First-principles data

* NaScO2 (space group Fddd): r²SCAN calculated VBM–CBM gap 4.4 eV